Simulation summary

formula  symmetry  case  functional  remark  result
diamond cubic Si  Fd-3m  Au on Si's site next to interstitial Si, net spin 0 μB at charge +1 and 1 μB at charge 0  r²SCAN  it has rearranged away from the named sites; one charge is never the lowest (negative U)  configuration coordinate displacement ΔQ for the +1/0 transition 16.41 amu^½ Å; maximum atomic displacement between charge states +1 and 0 1.14 angstrom
bixbyite In2O3  Ia-3  vacancy of In next to a vacancy of O, on the In site with 6 O neighbours at a mean 2.19 Å, net spin 2 μB at charge +3 and 1 μB at charge +2  HSE06  the same atoms are lower as another defect  configuration coordinate displacement ΔQ for the +3/+2 transition 2.90 amu^½ Å; maximum atomic displacement between charge states +3 and +2 0.16 angstrom
sinoite (Si2N2O)  -  Co_Si, net magnetization 4 μB (q = -1), 3 μB (q = -2)  r²SCAN  -  configuration coordinate displacement ΔQ for the -1/-2 transition 1.18 amu^½ Å; maximum atomic displacement between charge states -1 and -2 0.15 angstrom
Si_Al near the a-Al2O3/a-SiO2 interface  -  interface 2, depth 4.9 Å into a-Al2O3, 5 oxygen neighbors  HSE06  one site in one model; the glass itself may hold the carrier; includes a wider rearrangement of the stack; not converged with the cell's size; this method missed its lab check; includes rebonding  configuration coordinate displacement ΔQ for the +1/-1 transition 12.9 amu^½ Å
α-Al2O3  #167  Ge_Al, net magnetization 0 μB (q = +1), 1 μB (q = 0)  r²SCAN  one charge is never the lowest (negative U)  configuration coordinate displacement ΔQ for the +1/0 transition 1.90 amu^½ Å; maximum atomic displacement between charge states +1 and 0 0.18 angstrom
quartz (SiO2)  #154  C_Si-F_O associate, N↑ − N↓ equivalent to 0 μB at q = +1 and 1 μB at q = 0, higher-lying local minimum at q = +1  HISS  it has rearranged away from the named sites  configuration coordinate displacement ΔQ for the +1/0 transition 2.25 amu^½ Å; maximum atomic displacement between charge states +1 and 0 0.26 angstrom
Ga1 P1  -  Va_Ga, net magnetization 3 μB (q = 0), 2 μB (q = -1)  r²SCAN  the spin is unsure  configuration coordinate displacement ΔQ for the 0/-1 transition 2.46 amu^½ Å; maximum atomic displacement between charge states 0 and -1 0.21 angstrom
β-Si3N4  -  Va_Si-H_i associate, N↑ − N↓ equivalent to 0 μB at q = -1 and 1 μB at q = -2, higher-lying local minimum at q = -1  HSE06  a lower electronic state was found; one charge is never the lowest (negative U)  configuration coordinate displacement ΔQ for the -1/-2 transition 0.71 amu^½ Å; maximum atomic displacement between charge states -1 and -2 0.09 angstrom
InGaZnO4  P2/m  Al on Zn's site next to Li on Zn's site, with its cations ordered, net spin 1 μB at charge +1 and 0 μB at charge 0  HSE06  -  configuration coordinate displacement ΔQ for the +1/0 transition 4.20 amu^½ Å; maximum atomic displacement between charge states +1 and 0 0.32 angstrom
Al1 N1  -  Mn_Al, net magnetization 2 μB (q = +2), 3 μB (q = +1)  HISS  -  configuration coordinate displacement ΔQ for the +2/+1 transition 1.12 amu^½ Å; maximum atomic displacement between charge states +2 and +1 0.15 angstrom
Ga1 N1  -  Li_Ga-Mg_Ga associate, N↑ − N↓ equivalent to 1 μB at q = 0 and 2 μB at q = -1, higher-lying local minimum at q = 0  HISS  may be a broken-symmetry spin state  configuration coordinate displacement ΔQ for the 0/-1 transition 1.96 amu^½ Å; maximum atomic displacement between charge states 0 and -1 0.24 angstrom
C interstitial near the nitrided SiO2–4H-SiC(11-20) interface  -  depth 0.1 Å in a-SiO2 from interface 2, q = +2: 1 H, 1 N and 1 Si neighbours, q = -2: 1 O and 2 Si neighbours  HSE06  one site in one model; one charge is only metastable; includes a wider rearrangement of the stack; its rebonding leaves an atom further out short of a bond; the defect moves or rebonds away from this site; this method missed its lab check; includes rebonding  configuration coordinate displacement ΔQ for the 0/-1 transition 21.2 amu^½ Å
In_Al near the a-Al2O3/a-InGa3Zn2O8 interface  -  interface 2, depth 2.3 Å into a-Al2O3, 4 oxygen neighbors  HSE06  one site in one model; involves a charge at which the stack's own anions bond to each other; this method missed its lab check; includes rebonding  configuration coordinate displacement ΔQ for the +2/0 transition 12.9 amu^½ Å
interstitial O near the SiO2/Si0.5Ge0.5(001) interface, with Si0.5Ge0.5 strained to match Si  -  site in a-SiO2 at 2.4 Å from interface no. 1, coordinated by 2 Si in the 0 state and by 2 Si in the -2 state  HSE06  one site in one model; one charge is only metastable; includes a wider rearrangement of the stack; the defect moves or rebonds away from this site; not converged with the cell's size; its depth differs with its charge; this method missed its lab check; includes rebonding  configuration coordinate displacement ΔQ for the -1/-2 transition 19.9 amu^½ Å
rhombohedral LaAlO3  R-3c  vacancy of O, net spin 1 μB at charge +1 and 0 μB at charge 0  HISS  -  configuration coordinate displacement ΔQ for the +1/0 transition 2.00 amu^½ Å; maximum atomic displacement between charge states +1 and 0 0.10 angstrom
rutile SnO2  -  Ir_Sn, net magnetization 1 μB (q = +2), 2 μB (q = +1)  HISS  -  configuration coordinate displacement ΔQ for the +2/+1 transition 1.64 amu^½ Å; maximum atomic displacement between charge states +2 and +1 0.09 angstrom
ordered Hf0.5Zr0.5O2  #7  C_O-H_i associate, O site, 1 Hf + 2 Zr neighbours at a mean 2.11 Å, net moment 0 μB at charge +1 and 1 μB at charge 0  HISS  one charge is never the lowest (negative U)  configuration coordinate displacement ΔQ for the +1/0 transition 4.66 amu^½ Å; maximum atomic displacement between charge states +1 and 0 0.70 angstrom
Cd1 Te1  -  Au_Cd, net magnetization 1 μB (q = 0), 0 μB (q = -1)  HSE06  -  configuration coordinate displacement ΔQ for the 0/-1 transition 3.85 amu^½ Å; maximum atomic displacement between charge states 0 and -1 0.09 angstrom
2H-WS2  P63/mmc  vacancy of W, net spin 1 μB at charge -1 and 2 μB at charge -2  DD-r2SCAN  the spin is unsure; an unsure charge correction  configuration coordinate displacement ΔQ for the -1/-2 transition 1.15 amu^½ Å; maximum atomic displacement between charge states -1 and -2 0.04 angstrom
As1 Ga1  -  Fe_Ga, net magnetization 5 μB (q = 0), 4 μB (q = -1)  r²SCAN  -  configuration coordinate displacement ΔQ for the 0/-1 transition 1.05 amu^½ Å; maximum atomic displacement between charge states 0 and -1 0.03 angstrom
monoclinic ZrO2  -  N_O, O site type: 4 × Zr at mean 2.21 Å, spin polarization 1 μB at q = 0 and 0 μB at q = -1, metastable minimum used for q = 0  r²SCAN  one charge is never the lowest (negative U)  configuration coordinate displacement ΔQ for the 0/-1 transition 2.16 amu^½ Å; maximum atomic displacement between charge states 0 and -1 0.15 angstrom
cubic Y2O3  Ia-3  vacancy of Y, on the Y site with 6 O neighbours at a mean 2.28 Å, net spin 3 μB at charge +2 and 2 μB at charge +1  DD-r2SCAN  the spin is unsure  configuration coordinate displacement ΔQ for the +2/+1 transition 2.74 amu^½ Å; maximum atomic displacement between charge states +2 and +1 0.18 angstrom
beta-Ga2O3  #12  K_Ga, Ga site with O coordination number 6 and average bond distance 2.00 Å, supercell moment 0 μB for charge 0, 1 μB for charge -1  HISS  one charge is never the lowest (negative U)  configuration coordinate displacement ΔQ for the 0/-1 transition 5.47 amu^½ Å; maximum atomic displacement between charge states 0 and -1 0.67 angstrom
bixbyite Sc2O3  -  Mg_Sc, Sc site type: 6 × O at mean 2.12 Å, spin polarization 1 μB at q = 0 and 0 μB at q = -1, metastable minimum used for q = -1  r²SCAN  the same atoms are lower as another defect  configuration coordinate displacement ΔQ for the 0/-1 transition 1.55 amu^½ Å; maximum atomic displacement between charge states 0 and -1 0.14 angstrom